Calculated properties

- InGaN2 (space group P3m1): PBEsol lattice constant a 3.354 Å, lattice constant c 5.500 Å, density 6.586 g/cm³, mean distance to the nearest neighbour 1.993 Å, shortest distance from In to its first shell of neighbours 2.103 Å, longest distance from In to its first shell of neighbours 2.171 Å
- Dy2Cr2O7 (space group I41/a): PBE+U lattice constant a 7.112 Å, lattice constant c 10.04 Å
- Zn3Ge2 (space group P4/mbm), 8 GPa: PBE lattice constant a 6.595 Å, lattice constant c 3.764 Å, density 6.925 g/cm³, mean distance to the nearest neighbour 2.570 Å, shortest distance from Zn to its first shell of neighbours 2.561 Å, longest distance from Zn to its first shell of neighbours 2.779 Å
- ZnMgSe2 (space group P3m1), +0.75% [0001] uniaxial strain: PBEsol lattice constant a 4.077 Å, lattice constant c 6.761 Å, density 4.225 g/cm³, mean distance to the nearest neighbour 2.478 Å, shortest distance from Zn to its first shell of neighbours 2.449 Å, longest distance from Zn to its first shell of neighbours 2.483 Å
- InAlSc8N10 (space group R-3m), 6 GPa: PBE lattice constant a 3.162 Å, lattice constant c 76.76 Å, density 4.809 g/cm³, mean distance to the nearest neighbour 2.219 Å, shortest distance from Sc to its first shell of neighbours 2.210 Å, longest distance from Sc to its first shell of neighbours 2.241 Å
- WMoSe4, sheet: PBE lattice constant a 3.322 Å, lattice constant b 5.755 Å, mean distance to the nearest neighbour 2.545 Å, height between the outermost atoms 3.351 Å
- titania (space group Fd-3m): PBEsol lattice constant a 8.344 Å, density 1.826 g/cm³, mean distance to the nearest neighbour 1.807 Å, shortest distance from O to its first shell of neighbours 1.807 Å, longest distance from O to its first shell of neighbours 1.807 Å; vs experiment: TiO2 (orthorhombic): density 4170 kg/m³ (293 K)
- zirconium mononitride (space group P63/mmc), -1.5% (0001) biaxial strain: PBEsol lattice constant a 3.118 Å, lattice constant c 5.484 Å, density 7.571 g/cm³, mean distance to the nearest neighbour 2.263 Å, shortest distance from Zr to its first shell of neighbours 2.263 Å, longest distance from Zr to its first shell of neighbours 2.263 Å; vs experiment: unstrained ZrN (NaCl type, Fm-3m): density 7.349 g/cm³ (X-ray density)